According to transition-state theory on optB88-vdW//r2SCAN+rVV10 (no better than guessing on published processes), the initial uptake of tricarbonyl(trimethylenemethane)ruthenium after the inhibitor acetic acid (100 Pa; a full layer wherever it stays) on unterminated Ru(0001) vs. β-Si3N4(0001) functionalized with OH at 6.0/nm² and NH at 6.0/nm² (precursor supplied at 10 Pa) (remark: r2SCAN+rVV10 missed its lab check on sticking probabilities; first steps on ideal surfaces, not a film's selectivity; the limits are for a further step that takes 1 s or no time; the slab has a lower form; this approach missed its lab check on selectivity; uptake on Ru(0001) is rough; uptake on hydroxylated Si3N4 may be too low) has a lower limit of log10 of the uptake rate on Ru(0001) over that on hydroxylated Si3N4 (250 °C) of -11.2, a lower limit of log10 of the uptake rate on Ru(0001) over that on hydroxylated Si3N4 (350 °C) of -9.5, a upper limit of log10 of the uptake rate on Ru(0001) over that on hydroxylated Si3N4 (250 °C) of -9.9 and a upper limit of log10 of the uptake rate on Ru(0001) over that on hydroxylated Si3N4 (350 °C) of -7.3.